Computed values

| compound | symmetry | system | functional | remark | result |
|---|---|---|---|---|---|
| HZO | Cmmm | Al interstitial, each chemical potential set to the energy per atom of the pure element | rev-vdW-DF2 with HSE06 band edges | a lower state may be missing; not checked against measurements | formation energy with Fermi level in mid gap -2.40 eV; most stable charge with Fermi level in mid gap 3 e |
| zinc oxide | - | Ta interstitial, each chemical potential set to the energy per atom of the pure element | HSE06 | a lower state may be missing; an unsure finite-size correction; a hybrid suits this metal reservoir poorly; not checked against measurements | formation energy with Fermi level in mid gap -1.11 eV; most stable charge with Fermi level in mid gap 5 e; formation energy with Fermi level at valence band top (charge +5) -7.47 eV |
| anatase titanium dioxide | I4₁/amd | F interstitial, each chemical potential set to the energy per atom of the pure element | r2SCAN with HSE06 band edges | a lower state may be missing; the guest may have taken a host atom's site; not checked against measurements | formation energy with Fermi level in mid gap -0.74 eV; most stable charge with Fermi level in mid gap 1 e |
| CuAu-I GaAlAs₂ | - | substitutional Ag impurity at the Al site, atomically ordered alloy, each species in equilibrium with its pure elemental phase | rev-vdW-DF2 with HSE06 band edges | not checked against measurements | formation energy with Fermi level in mid gap 2.57 eV; most stable charge with Fermi level in mid gap -1 e |